Simulation summary

Calculations on the (0001) surface of Sc4Rh2Pd (R-3m) (ending in Sc over Rh) with r2SCAN yield an out-of-plane displacement of outer scandium atoms (positive away from the slab centre) of -0.05 angstrom.
Calculations on RuSe2(111) (Pa-3) (top layer 3 Se, then Se) with r2SCAN yield an out-of-plane displacement of outer selenium atoms (positive away from the slab centre) of -0.09 angstrom.